Compound & Symmetry & System & Method & Strain energy [meV per atom] & σ (uniaxial, tension positive) [GPa] \\
\hline
Ti2W5 & Fmmm, No. 69 & under uniaxial strain of -1% in the [100] direction & PET-OMAD-S (machine-learned potential) & 1.037 & -2.126 \\